Simulation summary

* GeO2 [I-4], Sb substituting for Ge, 1 in 12: DD-r2SCANH calculated HOMO-LUMO gap 4.427 eV, net μ_spin per cell 1 μ_B, largest local spin magnetic moment μ_spin 0.247 μ_B
* clinopyroxene NaFeGe2O6, neutral vacant Fe site, calculated in a cell of 40 atoms: HSE06 (remark: not the ground state) calculated HOMO-LUMO gap 0.092 eV, net μ_spin per cell 12 μ_B, largest local spin magnetic moment μ_spin 4.053 μ_B
* kesterite-type Cu2ZnGeTe4, Nb-on-Cu substitution (site 2 of 2), site fraction 1/8: r2SCAN+D3(BJ) (remark: doubtful: the moment doesn't fit the electron count, so bands are partly filled on this k-mesh) calculated HOMO-LUMO gap 0.000 eV
* ordered NbAs0.25P0.75 [No. 6]: r2SCAN calculated HOMO-LUMO gap 0.000 eV
* LiSr3TaO6 [No. 167], neutral vacant Ta site, calculated in a cell of 44 atoms: revM11 calculated HOMO-LUMO gap 5.647 eV, net μ_spin per cell 5 μ_B, largest local spin magnetic moment μ_spin 0.652 μ_B
* Ta3VN4 [No. 187], neutral N self-interstitial, calculated in a cell of 32 atoms: HSE06 calculated HOMO-LUMO gap 0.000 eV
* InGa6As7 [No. 160], neutral vacant Ga site (site 1 of 6), calculated in a cell of 42 atoms: CAM-B3LYP calculated HOMO-LUMO gap 0.000 eV, net μ_spin per cell 1 μ_B, largest local spin magnetic moment μ_spin 0.295 μ_B
* In7P4As2Sb [No. 8], S-on-P substitution (site 3 of 4), site fraction 1/12: r2SCAN calculated HOMO-LUMO gap 0.000 eV